Q: What does r2SCAN+rVV10 give for vacancy-ordered double perovskite Rb2PdCl6 in Fm-3m?
A: The bulk over shear modulus is 1.80, the longitudinal sound speed is 3.15 km/s, the transverse sound speed is 1.78 km/s, the mean sound speed is 1.98 km/s, the Debye temperature is 199 K and the minimum lattice thermal conductivity is 0.43 W/(m K).